First-principles data

compound & symmetry & functional & hole mass (harmonic mean over directions) [m_e] \\
\hline
Ga3AlAs4 & Amm2, No. 38 & GGA-PBE & 0.077 \\
ScCu3Se3 & R-3, No. 148 & mBJ & 0.440 \\